Simulation summary

Compound, Space group, Method, Density of states within about 0.2 eV of the Fermi level [states/eV per atom], Mean Fermi velocity [10⁵ m/s], Shear modulus (Hill average) [GPa], Young's modulus (Hill average) [GPa], Elastic constant C11 [GPa], Elastic constant C12 [GPa]
LaYNiCu, "F-43m, #216", PBEsol, 0.781, 3.877, 25.12, 67.84, 117.1, 54.93